lutetium oxyiodide [P4/nmm] by PBE+D3(BJ) -> static relative permittivity 14.6
Zn5S2Se2Te [R3m] by revPBE -> hole effective mass m_h* harmonically averaged over directions 0.302 m0